Simulation summary

AlAsInSb in Pmn2_1, No. 31, (100) facet, 6.5-Å-thick slab by SG4 → ionization potential 5.06 eV